Calculated properties

Compound; Space group; Case; Theory; Remark; Result
cleavage of the Sc–N bond by aqueous OH⁻ in the Sc(OH)2(H2O)-NHSc(OH)2(H2O) cluster model of ScN; -; hydrolytic pathway, 1 M etchant, 3 added explicit waters; PBE0-D3(BJ)/SMD//B3LYP-D4; "this method missed its lab check; includes the metal's uptake of water; the metal may hold too few waters; forms with a further bridge, which can be much lower, were left out"; "complexation free energy at 25 °C (reactant complex minus separated reactants) -58.0 kJ mol⁻¹; Gibbs energy of the transition state relative to the separated reactants (Sc-N breaks and H transfer, 25 °C) -23.0 kJ/mol; Gibbs free energy change from the separated reactants to the product complex at 25 °C -99.6 kJ mol⁻¹"
pseudomorphic Ir on Ag(111); -; 2 monolayers; r2SCAN+rVV10; -; "work function 5.59 eV; shortest distance between the first layer and substrate Ag atoms 2.85 Å; Bader partial charge per atom in the first layer -0.02 e; magnitude of the Hirshfeld spin moment per top-layer atom 0.00 Bohr magnetons; d-band center of the top layer relative to the Fermi level -2.12 eV"
4H-SiC; P63mc; Cr on C's site, 4H polytype, quasi-cubic (k) C site, charge +1, 3 unpaired electrons, Cr relaxed off the site, like an interstitial beside a vacancy, no free-carrier scattering, 1e20 defects/cm³, averaged over directions; PBEsol (partly with r2SCAN force constants) + T-matrix and Boltzmann transport; "the same calculation in r2SCAN missed its lab check on dopants that give free carriers; the defect's scattering is probably a little low; leaves out scattering by the defect's spin or reorientation; from a small supercell, whose images affect the defect strongly"; "lattice thermal conductivity κ_L at 200 K 209 W/(m K); lattice thermal conductivity κ_L at 400 K 102 W/(m K); lattice thermal conductivity κ_L at 600 K 73.1 W/(m K)"
splitting of chemisorbed SiHI3 into adsorbed SiI3 and a hydrogen adatom on Si-terminated TaSi2(10-12); -; -; harmonic transition-state theory on optB88-vdW//rev-vdW-DF2; the same calculation in rev-vdW-DF2 missed its lab check on barriers; "200 °C forward rate constant, log10(k/s⁻¹) 10.9; 300 °C forward rate constant, log10(k/s⁻¹) 11.3; 400 °C forward rate constant, log10(k/s⁻¹) 11.5; log10 of the reverse rate constant in s⁻¹ at 300 °C, per site at unit coverages 1.8; log10 of the probability of reaction per surface impingement from the gas at 300 °C -0.1"
isolated neutral As–In atom pair; -; lowest-lying state found, measured from the free-atom dissociation limit; scalar-relativistic LDA; not checked against measurements; "interaction energy at a separation of 1.3 Å 42.60 eV; interaction energy at a separation of 1.4 Å 26.72 eV; interaction energy at a separation of 1.5 Å 16.42 eV; interaction energy at a separation of 1.6 Å 9.647 eV; interaction energy at a separation of 1.8 Å 2.266 eV; interaction energy at a separation of 2 Å -0.747 eV"
quartz (silica); No. 154; silicon–oxygen divacancy, total spin moment of 1 μB in the +1 charge state and 0 μB in the 0 charge state; HISS; "one charge is never the lowest (negative U); such barriers missed their lab check, and real ones can be far lower"; "hole capture barrier E_b (classical, CCD, initial charge state q = 0) 0.01 eV; Marcus hole-capture barrier, q = 0 0.01 eV"
hydroxylated monoclinic ZrO2(-111), with 4.5 bridging OH per nm²; -; "reaction C4H9S* + H* → BuSH at a full inhibitor layer of butanethiol (bound by BuSH + OH* → C4H9S* + H2O; 3.0 per nm²), 1.33 nm² cell"; transition-state theory on optB88-vdW//r2SCAN+rVV10; r2SCAN+rVV10 missed its lab check on layers' densities and losses; "forward Arrhenius activation energy at 250 °C 0.74 eV; log10(k_f/s⁻¹) at 250 °C 6.1; log k_b (base 10, backward reaction, s⁻¹) at 250 °C 12.4; Arrhenius desorption energy E_des of the gaseous product, T = 250 °C 1.06 eV; decadic logarithm of the rate constant for release of the gaseous product from the surface in s⁻¹ at 250 °C 7.6"
near-interface N dangling bond back-bonded to two Si for Si4O5N2 on Si(001); -; 4.6 Å into the amorphous Si4O5N2 from interface 2, total charge 0, reaction: N-H → bare N + H on a nearby anion; HISS; "one path at one site in one model; not checked against measurements"; "E_a,fwd 2.90 eV; reverse reaction barrier 0.60 eV; energy of reaction (final minus initial state) 2.30 eV"
fluorinated bixbyite Y2O3(111), with 3.1 F per nm²; -; reaction YCl3* → Y vacancy + YCl3(g) at a top Y atom (originally bonded to 3 O and 3 F), 1.94 nm² cell; ωB97M-V//r2SCAN+rVV10; "not checked against measurements; a state may be metastable"; ΔE_des of the etch product 9.02 eV
scandium phosphide (Sc3P2); No. 62; crystal structure from r2SCAN, cell edges b, a, c in order of increasing length; DFT-PBEsol; -; "Sharvin conductance per unit area through the (001) plane 0.150 ×10¹⁵ S/m²; Sharvin conductance per unit area through the (100) plane 0.183 ×10¹⁵ S/m²; Sharvin conductance per unit area through the (010) plane 0.351 ×10¹⁵ S/m²; Sharvin conductance per unit area through the (110) plane 0.322 ×10¹⁵ S/m²; Sharvin conductance per unit area through the (101) plane 0.185 ×10¹⁵ S/m²; Sharvin conductance per unit area through the (011) plane 0.342 ×10¹⁵ S/m²"
gaseous Al(allyl)Me2; -; name: (allyl)dimethylaluminium; ωB97M-V without VV10//ωB97X-D3(BJ); not checked against measurements; mean static electronic polarisability 13.5 Å^3
the reactant complex of the gas-phase ligand exchange Ni(CH2CHCH2)Cp + Al(CH3)3 → Ni(CH2CHCH2)(CH3) + Al(CH3)2Cp; -; singlet; r2SCAN-D4//ωB97X-D3(BJ); not checked against measurements; 298 K enthalpy referenced to the isolated reactants -26.7 kJ mol⁻¹
monoclinic hafnium oxide; No. 14; Co in an interstitial position, charge +2, spin 1/2, about Ci symmetry, nucleus: Co with 4 O at 1.87 to 1.89 Å and 2 Hf at 2.53 Å, part of the defect and with the most spin; PBEsol on HSE06 geometries; "transition-metal guests' couplings missed their lab check; the orbital term is left out, and may be large"; "one-third of the trace of the ⁵⁹Co hyperfine tensor 229 MHz; axial hyperfine interaction constant b for Co-59 (A∥ = a + 2b) 158 MHz"
diamond cubic silicon; -; Zn in an interstitial position, charge +1, spin 1/2, about Td symmetry, nucleus: Si with 4 Si at 2.35 to 2.36 Å, 9.73 Å from the atom with the most spin, mean of 12 alike; DFT-HSE06; "probably depends on the cell's size; the isotropic part lacks core polarization"; "²⁹Si principal hyperfine coupling constant (smallest in magnitude) -2.47 MHz; middle principal silicon-29 HFC value by magnitude -2.59 MHz; ²⁹Si HF tensor principal value A_ii (largest in magnitude) -3.38 MHz"
isolated neutral Li–I atom pair; -; lowest-lying state found, unrestricted orbitals; scalar-relativistic r2SCAN; -; "net number of unpaired spins at a separation of 0.4 Å 0.00; net number of unpaired spins at a separation of 0.45 Å 0.00; net number of unpaired spins at a separation of 0.5 Å 0.00; net number of unpaired spins at a separation of 0.6 Å 0.00; net number of unpaired spins at a separation of 0.7 Å 0.00; net number of unpaired spins at a separation of 0.8 Å 0.00"
Cu adatom on Al/Cu-terminated θ-CuAl2(101); -; surface reconstructed within the as-cleaved cell, lowest-energy structure found; DFT-r2SCAN; "not checked against measurements; its lowest form is Cu on Al's site plus Al adatom; a lower path may exist; this form of the face wouldn't be stable in equilibrium; the path runs obliquely to this direction"; "jump attempt frequency along [-1-11] in Vineyard's harmonic transition state theory 11 THz; imaginary frequency of the transition state for diffusion along [-1-11] (absolute value) 1.0 THz"